Computed values

| Crystal | System | Functional | Remark | Result |
|---|---|---|---|---|
| a-SiO2 slab with 4.1 surface OH per nm² | reaction [C2H3O2]* + HfCp(NMe2)3 → NMe2* + [C2H3O2]Hf(C5H5)(NMe2)2 (HfCp(NMe2)3 = (cyclopentadienyl)tris(dimethylamido)hafnium) at a full inhibitor layer of acetic acid (bound by AcOH + OH* → C2H3O2* + H2O; 3.4 per nm²), less one molecule per cell,, 1.45 nm² surface unit cell, gas-phase pressure of 10 Pa | transition-state theory on optB88-vdW//r2SCAN+rVV10 | not checked against measurements; an unconfirmed saddle; one patch of a glass that a learned potential made; the slab has a lower form; with estimated vibrations | log10[k(250 °C)/s⁻¹] for the adsorbed precursor state reacting -1.9 |
| amorphous Si3N4 with 4.3 NH2 and 4.3 NH per nm² | reaction RuO4 → RuO4* (in which the surface's Si-N bond parts) at a full inhibitor layer of octylphosphonic acid (bound by OctPO3H2 + NH2* → PC8H18O3* + NH3; 4.3 per nm²), 1.16 nm² cell, gas at 10 Pa | transition-state theory on optB88-vdW//r2SCAN+rVV10 | not checked against measurements; from a constrained structure, not a true saddle; its edge-sharing tetrahedra may be unusually reactive; one patch of a glass that a learned potential made; the slab has a lower form; with estimated vibrations | log10[k(250 °C)/s⁻¹] for the adsorbed precursor state reacting -40.5 |
| amorphous Al2O3 bearing 7.2 fluorine atoms per square nanometer | reaction F* + MoOCl4 → MoOFCl4* (bound by one of its O in the place of that F), 1.11 nm² surface unit cell, gas-phase pressure of 10 Pa | transition-state theory on rev-vdW-DF2//r2SCAN+rVV10 | this method missed its lab check on sticking probabilities; includes a rearrangement of the surface; one patch of a glass that a learned potential made; the slab has a lower form; with estimated vibrations | log10[k(250 °C)/s⁻¹] for the adsorbed precursor state reacting 1.4 |
| clean W(110) surface | reaction [CH3O3S]* + HfCp(NMe2)3 → NMe2* + [CH3O3S]Hf(C5H5)(NMe2)2* (HfCp(NMe2)3 = (cyclopentadienyl)tris(dimethylamido)hafnium) at a full inhibitor layer of methanesulfonic acid (bound by MeSO3H → CH3SO3* + ½ H2; 6.1 per nm²), less one molecule per cell,, 1.48 nm² surface unit cell, gas-phase pressure of 10 Pa | transition-state theory on optB88-vdW//r2SCAN+rVV10 | not checked against measurements; a lower path may exist; from a constrained structure, not a true saddle; with estimated vibrations | log10[k(250 °C)/s⁻¹] for the adsorbed precursor state reacting -47.1 |
| bare Ru(0001) | reaction Ru(tmm)(CO)3 → Ru(tmm)(CO)2* + CO* (Ru(tmm)(CO)3 = tricarbonyl(trimethylenemethane)ruthenium) at a full inhibitor layer of trimethylamine (bound by NMe3 → C3H8N* + ½ H2; 3.2 per nm²), 1.57 nm² cell, gas at 10 Pa | transition-state theory on rev-vdW-DF2//r2SCAN+rVV10 | not checked against measurements; from a constrained structure, not a true saddle; other bonds change too; the inhibitors move aside, over an unknown barrier; the top may be a constrained point on the way into the layer; with estimated vibrations | log10[k(250 °C)/s⁻¹] for the adsorbed precursor state reacting -1.0 |
| clean Mo(110) surface | reaction ZnEt2 → ZnEt* + Et* (ZnEt2 = diethylzinc), 1.12 nm² surface unit cell, gas-phase pressure of 10 Pa | transition-state theory on rev-vdW-DF2//r2SCAN+rVV10 | this method missed its lab check on sticking probabilities; the saddle may be that of another motion | log10[k(250 °C)/s⁻¹] for the adsorbed precursor state reacting 12.4 |
| amorphous HfO2 with 6.7 OH per nm² | reaction O-H* + HfCp2Cl2 → O-Hf(C5H5)Cl2* + CpH (HfCp2Cl2 = dichlorobis(cyclopentadienyl)hafnium) at a full inhibitor layer of bis(dimethylamino)dimethylsilane (bound by SiMe2(NMe2)2 + H* → SiC4H12N* + C2H7N; 1.7 per nm²), less one molecule per cell,, 1.19 nm² cell, gas at 10 Pa | transition-state theory on ωB97M-V//r2SCAN+rVV10 | not checked against measurements; from a constrained structure, not a true saddle; one patch of a glass that a learned potential made; with estimated vibrations | log10[k(250 °C)/s⁻¹] for the adsorbed precursor state reacting -11.1 |
| clean Cu(111) surface | reaction [C4H9S]* + Ru(EtCp)2 → EtCp* + [C4H9S]Ru(EtCp) (Ru(EtCp)2 = bis(ethylcyclopentadienyl)ruthenium) at a full inhibitor layer of butanethiol (bound by BuSH → C4H9S* + ½ H2; 6.1 per nm²), 1.48 nm² surface unit cell, gas-phase pressure of 10 Pa | transition-state theory on optB88-vdW//r2SCAN+rVV10 | not checked against measurements; a surface atom is drawn up, over an unknown barrier; an inhibitor lifts off the surface, over an unknown barrier; from a constrained structure, not a true saddle; includes a rearrangement of the surface; the top may be a constrained point on the way into the layer; with estimated vibrations | log10[k(250 °C)/s⁻¹] for the adsorbed precursor state reacting -20.0 |
| a-WO3 with 4.1 OH/nm² (W native oxide model) | reaction MoCl5 → MoCl4* + Cl* at a full inhibitor layer of bis(dimethylamino)dimethylsilane (bound by SiMe2(NMe2)2 + 2 H* → SiC4H13N* + C2H7N; 2.0 per nm²), 1.46 nm² surface unit cell, gas-phase pressure of 10 Pa | transition-state theory on HSE06-D3(BJ)//r2SCAN+rVV10 | not checked against measurements; from a constrained structure, not a true saddle; one patch of a glass that a learned potential made; the reference layer relaxed to a lower form; with estimated vibrations | log10[k(400 °C)/s⁻¹] for the adsorbed precursor state reacting 9.4 |